{"compound": "NbRh2Cu3Al2", "space_group": "P3m1", "method": "r2SCAN meta-GGA", "formation energy from the elements [eV/atom]": -0.3}